Computed values

Within r2SCAN, for the best-conducting or the mean polarisation, Ta2YO6 (space group Pmn2_1) is found to have an energy ħω_pl of the lowest plasma resonance (highest-conductivity or mean polarisation) of 1.90 eV.
Ru2Ba2Ge (space group Immm) (wavelength: 633, thickness: 10) was studied in PBEsol, for the best-conducting or the mean polarisation, where its energy ħω_pl of the lowest plasma resonance (highest-conductivity or mean polarisation) equals 10.41 eV.
YBC (space group Cmcm) was studied in r2SCAN+rVV10, for the best-conducting or the mean polarisation, where its energy ħω_pl of the lowest plasma resonance (highest-conductivity or mean polarisation) equals 17.50 eV.
Pd3Lu2Sr (space group P4/mmm) was studied in r2SCAN, for the best-conducting or the mean polarisation, where its energy ħω_pl of the lowest plasma resonance (highest-conductivity or mean polarisation) equals 11.14 eV.
Within r2SCAN, for the best-conducting or the mean polarisation, Pt2Ca2Sb (space group C2/c) (remark: above a zero of ε1 at 3.10 eV that is too damped to count) is found to have an energy ħω_pl of the lowest plasma resonance (highest-conductivity or mean polarisation) of 12.91 eV.
Within r2SCAN, for the best-conducting or the mean polarisation, Pd6SiP (space group Amm2) is found to have an energy ħω_pl of the lowest plasma resonance (highest-conductivity or mean polarisation) of 18.18 eV.
Mo3KSe3 (space group P6_3/m) (wavelength: 633, thickness: 10) was studied in r2SCAN+rVV10, for the best-conducting or the mean polarisation, where its energy ħω_pl of the lowest plasma resonance (highest-conductivity or mean polarisation) equals 0.79 eV and its interband onset energy (interband ε₂ = 1, best-conducting or average polarisation) equals 1.89 eV.
K2Hf3Se3S3 (space group Cm) (wavelength: 633, thickness: 10) was studied in r2SCAN+rVV10, for the best-conducting or the mean polarisation, where its energy ħω_pl of the lowest plasma resonance (highest-conductivity or mean polarisation) equals 1.51 eV and its interband onset energy (interband ε₂ = 1, best-conducting or average polarisation) equals 2.33 eV.
BiYTe (space group P4/nmm) was studied in r2SCAN, for the best-conducting or the mean polarisation, where its energy ħω_pl of the lowest plasma resonance (highest-conductivity or mean polarisation) equals 15.97 eV.
Bi3La3Te2 (space group I4/mmm) (wavelength: 633, thickness: 10) was studied in r2SCAN, for the best-conducting or the mean polarisation, where its energy ħω_pl of the lowest plasma resonance (highest-conductivity or mean polarisation) equals 13.65 eV.
Within PBEsol, for the best-conducting or the mean polarisation, TaHgS2 (space group P6_3/mmc) (wavelength: 633, thickness: 200) (remark: above a zero of ε1 at 1.70 eV that is too damped to count) is found to have an energy ħω_pl of the lowest plasma resonance (highest-conductivity or mean polarisation) of 18.94 eV.
Within r2SCAN, for the best-conducting or the mean polarisation, SnZn2Au2 (space group I4/mmm) is found to have an energy ħω_pl of the lowest plasma resonance (highest-conductivity or mean polarisation) of 10.65 eV.
Ba2Bi3 (space group Immm) was studied in r2SCAN+rVV10, for the best-conducting or the mean polarisation, where its energy ħω_pl of the lowest plasma resonance (highest-conductivity or mean polarisation) equals 9.67 eV.
Co2YB2 (space group I4/mmm) was studied in r2SCAN+rVV10, for the best-conducting or the mean polarisation (remark: above a zero of ε1 at 2.36 eV that is too damped to count), where its energy ħω_pl of the lowest plasma resonance (highest-conductivity or mean polarisation) equals 14.51 eV.
Mg2NiPtSn2 (space group P-4m2) was studied in r2SCAN, for the best-conducting or the mean polarisation, where its energy ħω_pl of the lowest plasma resonance (highest-conductivity or mean polarisation) equals 14.73 eV.
Within r2SCAN+rVV10, for the best-conducting or the mean polarisation, C40 NbSi2 is found to have an energy ħω_pl of the lowest plasma resonance (highest-conductivity or mean polarisation) of 20.66 eV.